DFT results

Q: What does r2SCAN+U+rVV10 shifted to the HSE06 gap give for NaMnInBr4 [P21/m]?
A: The refractive index for 589 nm light polarised parallel to the b-axis is 1.98, the n(589 nm) at 5° from the a axis is 2.03 and the index of refraction at 589 nm almost perpendicular to the ab-plane is 2.10.

Q: What does r2SCAN shifted to the HSE06 gap give for LiGeBO₄ [I4̄]?
A: The index of refraction at 589 nm for light polarized perpendicular to the c-axis is 1.69 and the c-axis refractive index at 589 nm is 1.67.
When it is measured, the refractive index is 1.6857 (at 589 nm, middle principal value).

Q: What does r2SCAN shifted to the HSE06 gap give for NaZnF₄ [P2₁/c]?
A: The refractive index (589 nm, 43° from c) is 2.26, the refractive index for 589 nm light polarised parallel to the b-axis is 2.74 and the n(589 nm) at 26° from the a axis is 2.80.

Task: estimate the r2SCAN shifted to the HSE06 gap result for CsCr₅S₈ [C2/m].
Answer: n(589 nm) at 22° from the a axis 3.28, refractive index (589 nm, 37° from c) 3.32 and refractive index for 589 nm light polarised parallel to the b-axis 3.43

Task: estimate the r2SCAN shifted to the HSE06 gap result for BaTm₆Ge₇O₂₄ [P2₁/m].
Answer: refractive index for 589 nm light polarised parallel to the b-axis 1.78, refractive index (589 nm, 19° from c) 1.79 and n(589 nm) at 35° from the a axis 1.80

Q: What does r2SCAN+U+rVV10 shifted to the HSE06 gap give for C12H18Fe3N4O18 [P-1]?
A: The refractive index (589 nm, 14° from c) is 1.24, the n(589 nm) at 16° from the a axis is 1.55 and the refractive index at 589 nm in a direction 43° from the b axis is 1.90.

Q: What does r2SCAN shifted to the HSE06 gap give for Na3H2Cl [P-3m1]?
A: The index of refraction at 589 nm for light polarized perpendicular to the c-axis is 1.68 and the c-axis refractive index at 589 nm is 1.66.

Task: estimate the r2SCAN shifted to the HSE06 gap result for InNb(PO₄)₂(SO₄) [Cc].
Answer: refractive index for 589 nm light polarised parallel to the b-axis 1.73, refractive index (589 nm, 14° from c) 1.74 and n(589 nm) at 46° from the a axis 1.78

Task: estimate the r2SCAN+rVV10 shifted to the HSE06 gap result for K₃CdIn₃Br₈ [R3̄m].
Answer: index of refraction at 589 nm for light polarized perpendicular to the c-axis 1.96 and c-axis refractive index at 589 nm 2.01

Task: estimate the r2SCAN shifted to the HSE06 gap result for SrMg(SO4)2 [R-3].
Answer: index of refraction at 589 nm for light polarized perpendicular to the c-axis 1.66 and c-axis refractive index at 589 nm 1.64

Task: estimate the r2SCAN+U shifted to the HSE06 gap result for Sr₃Ca₅Mn₇TiO₂₄ [Cm].
Answer: principal refractive index at 589 nm (axis close to the bc-plane normal) 2.82, refractive index for 589 nm light polarised parallel to the b-axis 2.82 and refractive index (589 nm, 4° from c) 2.87

Q: What does r2SCAN+rVV10 shifted to the HSE06 gap give for Bi₅Nb₃O₁₅ [Pnc2]?
A: The refractive index along the a axis at 589 nm is 2.38, the refractive index for 589 nm light polarised parallel to the b-axis is 2.43 and the c-axis refractive index at 589 nm is 2.37.

Q: What does r2SCAN+rVV10 shifted to the HSE06 gap give for Rb₃AcNp₂S₆ [C2/m]?
A: The RI (λ = 589 nm, ⊥ ab plane) is 2.15, the refractive index for 589 nm light polarised parallel to the b-axis is 2.82 and the refractive index along the a axis at 589 nm is 2.83.

Task: estimate the r2SCAN shifted to the HSE06 gap result for BaAc₂NpN₅ [Immm].
Answer: refractive index along the a axis at 589 nm 3.38, refractive index for 589 nm light polarised parallel to the b-axis 3.46 and c-axis refractive index at 589 nm 3.32

Q: What does r2SCAN shifted to the HSE06 gap give for In3O3N [R-3m]?
A: The index of refraction at 589 nm for light polarized perpendicular to the c-axis is 2.32 and the c-axis refractive index at 589 nm is 2.36.

Q: What does r2SCAN+rVV10 shifted to the HSE06 gap give for K₂HfSb₂O₆ [P3̄m1]?
A: The index of refraction at 589 nm for light polarized perpendicular to the c-axis is 1.96 and the c-axis refractive index at 589 nm is 1.87.

Q: What does r2SCAN+U shifted to the HSE06 gap give for CoSn₃(PO₄)₄ [Pm]?
A: The n(589 nm) at 30° from the a axis is 1.83, the refractive index (589 nm, 30° from c) is 1.84 and the refractive index for 589 nm light polarised parallel to the b-axis is 1.87.

Task: estimate the r2SCAN shifted to the HSE06 gap result for Cs₂K₂OsO₄ [C2/m].
Answer: n(589 nm) at 19° from the a axis 1.85, refractive index for 589 nm light polarised parallel to the b-axis 2.06 and refractive index (589 nm, 32° from c) 2.23

Task: estimate the r2SCAN shifted to the HSE06 gap result for lithium niobate [P2₁/c].
Answer: n(589 nm) at 18° from the a axis 2.00, refractive index for 589 nm light polarised parallel to the b-axis 2.10 and refractive index (589 nm, 18° from c) 2.15
Experiment gives LiNbO3 (R3c) a refractive index of 2.2967 (at 600 nm, in the basal plane, multidomain).

Q: What does r2SCAN+rVV10 shifted to the HSE06 gap give for Cs₄Th₂(P₂S₆)₃ [P1̄]?
A: The refractive index (589 nm, 58° from c) is 2.25, the n(589 nm) at 40° from the a axis is 2.32 and the refractive index at 589 nm in a direction 27° from the b axis is 2.42.

Q: What does r2SCAN+rVV10 shifted to the HSE06 gap give for TlCaLaBr₆ [P3̄1c]?
A: The index of refraction at 589 nm for light polarized perpendicular to the c-axis is 1.87 and the c-axis refractive index at 589 nm is 1.85.

Q: What does r2SCAN shifted to the HSE06 gap give for KAgTeF₆ [P3]?
A: The index of refraction at 589 nm for light polarized perpendicular to the c-axis is 1.67 and the c-axis refractive index at 589 nm is 1.59.

Q: What does r2SCAN shifted to the HSE06 gap give for calcium metavanadate [C222]?
A: The refractive index along the a axis at 589 nm is 2.15, the refractive index for 589 nm light polarised parallel to the b-axis is 2.06 and the c-axis refractive index at 589 nm is 2.07.

Q: What does r2SCAN+rVV10 shifted to the HSE06 gap give for RbHfSe₂F [P2₁/m]?
A: The principal refractive index at 589 nm (axis close to the bc-plane normal) is 2.09, the refractive index (589 nm, 5° from c) is 2.41 and the refractive index for 589 nm light polarised parallel to the b-axis is 3.02.